1. HfTi3Bi3 (R-3): r²SCAN electron occupation of the 5d subshell per hafnium atom 3.1, occupied Hf 5d band centre relative to EF -2.13 eV, electron occupation of the 3d subshell per titanium atom 2.9, occupied Ti 3d band centre relative to EF -1.46 eV, electron occupation of the 6s subshell per bismuth atom 1.7, occupied Bi 6s band centre relative to EF -11.29 eV
2. MgRuSn (I4mm): HSE calculated band gap 0.11 eV